With HSE06 on r²SCAN geometries, we obtain for an O atom (bonded to 1 In, 1 Ga and 2 Zn; 3.22 Å from the defect) at an O vacancy (charge +2; the missing O was bonded to 1 In, 1 Ga and 1 Zn; nearest metals In at 2.1 Å, Zn at 2.2 Å, Ga at 2.4 Å, Zn at 2.9 Å and Zn at 3.0 Å) in amorphous InGaZnO4 (remark: such values missed their lab check; a learned potential made the glass) a ¹⁷O quadrupole coupling C_Q (eQV_zz/h) of 2.77 MHz.

Calculations on an O atom (bonded to 2 In and 2 Ga at 1.84 to 2.61 Å) in a-In–Ga–Zn–O with cation ratio In:Ga:Zn = 1:3:2 (defect-free, melt-quenched sample 1) with r2SCAN (remark: such values missed their lab check; a learned potential made the glass) yield a ¹⁷O quadrupole coupling C_Q (eQV_zz/h) of 5.48 MHz and a quadrupolar asymmetry of 0.34.